{"compound": "MnNiSeS3", "space_group": "Cm", "method": "HSE06 hybrid DFT", "calculated electronic band gap [eV]": 0.00}
{"compound": "La3Al2Sn2(010) surface", "space_group": "Immm", "system": "11.4 Å thick", "method": "HSE06 hybrid DFT", "calculated electronic band gap [eV]": 0.00}
{"compound": "Fe2Co2PtNi(10-10) surface", "space_group": "P-3m1", "system": "7.0 Å thick", "method": "BEEF-vdW", "calculated electronic band gap [eV]": 0.00}
{"compound": "ScVB4(11-20) surface", "space_group": "P6/mmm", "system": "7.6 Å thick", "method": "HSE12", "calculated electronic band gap [eV]": 0.00}
{"compound": "RbMnP(100) surface", "space_group": "P4/nmm", "system": "13.4 Å thick", "method": "HSE06 hybrid DFT", "calculated electronic band gap [eV]": 0.00}
{"compound": "ScInN2(010) surface", "space_group": "Pmma", "system": "8.1 Å thick", "method": "r2SCAN meta-GGA", "calculated electronic band gap [eV]": 0.16}
{"compound": "tetragonal LiYF4(001) surface", "system": "10.7 Å thick", "method": "GGA-PBEsol", "calculated electronic band gap [eV]": 7.09, "observed": "bulk LiYF4 (I41/a): optical gap 10.7 eV (single crystal, reflection spectra)"}
{"compound": "K2PbW2O8", "space_group": "R-3m", "method": "evGW@r2SCAN", "calculated electronic band gap [eV]": 6.22}
{"compound": "Y2SiSe(11-20) surface", "space_group": "R-3m", "system": "8.1 Å thick", "method": "mBEEF", "calculated electronic band gap [eV]": 0.00}
{"compound": "BaMg2Ge2", "system": "slab model of the (100) surface, thickness: approx. 9 Å", "method": "HSE12", "calculated electronic band gap [eV]": 0.00}
{"compound": "Rh5CoAl4", "system": "(110) film, about 8 Å thick, with Ni for the outermost Al", "method": "HSE06 hybrid DFT", "calculated electronic band gap [eV]": 0.00}
{"compound": "Zr2Ru3NiSi3", "space_group": "Amm2", "method": "HSE06 hybrid DFT", "calculated electronic band gap [eV]": 0.00}
{"compound": "HfTi2Se6", "space_group": "P-31m", "method": "r2SCAN+rVV10", "calculated electronic band gap [eV]": 0.00}
{"compound": "Au2Al", "system": "slab model of the (110) surface, thickness of about 8 Å, with substitution of the outermost Al by Ga", "method": "GGA-PBEsol", "calculated electronic band gap [eV]": 0.00}
{"compound": "Pd2Bi", "space_group": "P-62m", "system": "(10-10) surface, 20.0 Å film", "method": "HSEsol", "calculated electronic band gap [eV]": 0.00, "observed": "bulk Pd2Bi (B8_1, P63/mmc): band gap 0 eV (a metal, no gap)"}
{"compound": "Na2CdSnS4(100) surface", "space_group": "I-4", "system": "6.4 Å thick", "method": "sX-LDA", "calculated electronic band gap [eV]": 2.67}
{"compound": "MgSc3In2", "system": "(110) film, about 8 Å thick, with Tl for the outermost In", "method": "HSE06 hybrid DFT", "calculated electronic band gap [eV]": 0.00}
{"compound": "MoPd5CuAg", "space_group": "Fmm2", "method": "HSE06 hybrid DFT", "calculated electronic band gap [eV]": 0.00}
{"compound": "beta-KBH4(100) surface", "system": "4.6 Å thick", "method": "SG4", "calculated electronic band gap [eV]": 5.49}
{"compound": "Ta3Mo4", "space_group": "R-3m", "system": "(0001) surface, 6.5 Å film", "method": "HISS", "calculated electronic band gap [eV]": 0.00}
{"compound": "PtCuGa4", "space_group": "P4/mmm", "system": "(101) surface, 6.7 Å film", "method": "HISS+SOC", "calculated electronic band gap [eV]": 0.00}
{"compound": "Sc5MoN6", "space_group": "C2/m", "method": "HSE12s", "calculated electronic band gap [eV]": 0.00}
{"compound": "FePd3Cu(001) surface", "space_group": "Cmcm", "system": "3.9 Å thick", "method": "DFT-LDA", "calculated electronic band gap [eV]": 0.00}
{"compound": "Ag2PbBr4", "space_group": "C2/m", "method": "r2SCAN meta-GGA", "calculated electronic band gap [eV]": 2.77}